Simulation summary

Fe2Ga [Pnma] was studied in r2SCAN, where its formation energy equals -0.10 eV atom⁻¹. Within r2SCAN, CeMg2Si2 [P4/mmm] is found to have a L* (CIELAB colour) of 76, a CIE a* of -3, a b* of -1 and a C* of 3. CsKCo2Cl8 [P-1] was studied in HSE06, where its largest unsigned sphere-projected magnetic moment among cobalt sites equals 2.93 Bohr magnetons and its largest unsigned sphere-projected magnetic moment among chlorine sites equals 0.17 Bohr magnetons. Ba2SiP3 [Cmce] was studied in r2SCAN+rVV10, where its average atomic basin volume of barium from Bader analysis equals 27.3 Å3, its average atomic basin volume of silicon from Bader analysis equals 10.6 Å3 and its average atomic basin volume of phosphorus from Bader analysis equals 33.0 Å3. Within r2SCAN+rVV10, Ba7Bi2SbO2 [I4/mmm] is found to have a volume-specific absorption cross-section σ_abs/V of a small sphere in H₂O (400–700 nm) of 11 μm²/μm³ and a volume-specific absorption cross-section σ_abs/V of a small sphere in H₂O (700–1350 nm) of 4.3 μm²/μm³. KCuPO4·H2O [P21/c] was studied in r2SCAN, where its shear modulus equals 15.9 GPa, its Young's modulus E equals 40.6 GPa, its Poisson's ratio equals 0.28, its mass density equals 3.00 g/cm^3, its bulk modulus B equals 26.8 GPa and its universal anisotropy index (5G_V/GR + KV/KR − 6) equals 1.2. Within r2SCAN+rVV10, C5H3BrN2S [P2_1/c] is found to have an average QTAIM charge of C of 0.32 e, an average QTAIM charge of H of 0.26 e, an average QTAIM charge of N of -1.31 e, an average QTAIM charge of S of 0.29 e and an average QTAIM charge of Br of -0.03 e. Within r2SCAN, HfNi2Ir [P4/mmm] is found to have a shear modulus of 108 GPa, a Young's modulus E of 280 GPa, a Poisson's ratio of 0.29, a mass density of 14.9 g/cm^3, a bulk modulus B of 221 GPa and a universal anisotropy index (5G_V/GR + KV/KR − 6) of 0.58.